DFT results

Compound, System, Theory, Remark, "log10(net TOF / s⁻¹) at 150 °C, without competing reactions", "log10(net TOF / s⁻¹) at 250 °C, without competing reactions", "log10(net TOF / s⁻¹) at 350 °C, without competing reactions"
amorphous SiO2 with 4.1 OH per nm², "reaction [C4H10O3P]* + Ru(dmbd)(CO)3 → [C4H10O3P]Ru(dmbd)(CO)2* + CO (Ru(dmbd)(CO)3 = tricarbonyl(2,3-dimethylbutadiene)ruthenium) at a full inhibitor layer of butylphosphonic acid (bound by BuPO3H2 + OH* → PC4H10O3* + H2O; 3.4 per nm²), less one molecule per cell,, 1.45 nm² cell, gas at 10 Pa", transition-state theory on rev-vdW-DF2//r2SCAN+rVV10, not checked against measurements; a higher saddle may lie on the way; an unconfirmed saddle; one patch of a glass that a learned potential made; the reference layer relaxed to a lower form; the slab has a lower form; with estimated vibrations, -13.8, -11.3, -9.7